First-principles data

Task: estimate the r2SCAN meta-GGA result for Ca2AgZn3Ge4 (space group P-4m2).
Answer: absorption of a small sphere in water (400 to 700 nm) 14 μm²/μm³ and absorption of a small sphere in water (700 to 1350 nm) 5.0 μm²/μm³

Task: estimate the r²SCAN shifted to the HSE06 gap + SOC result for Cs2PbI2Br2 (space group No. 139).
Answer: refractive index at 589 nm (across c) 2.14 and refractive index at 589 nm (along c) 2.21

Q: What does r²SCAN+U+rVV10 give for Mn2VBr6 (space group No. 12)?
A: The formation energy is -1.24 eV/atom.

Q: What does r2SCAN meta-GGA give for Ca2IrInC (space group No. 123)?
A: The field gradient Vzz (Ca) is -4.69 ×10²¹ V/m², the field gradient's asymmetry (Ca) is 0.67, the quadrupole coupling size (Ca) is 4.62 MHz, the highest NQR line (Ca) is 0.943 MHz, the field gradient Vzz (In) is -11.3 ×10²¹ V/m² and the field gradient's asymmetry (In) is 0.00.